Computed values

At the r2SCAN+rVV10 level, a free-standing (001) film of 6 cation layers cut from monoclinic (P21/c) ZrO2 (2×1 cell, bare, doped with 1 La for Zr and 1 F for O per 54 Å² cell, dopants in the outermost cation layer) (remark: not checked against measurements) shows a shortest distance from La to F of 2.62 Å and a mean change in the bond vectors far from the dopants of 0.03 Å.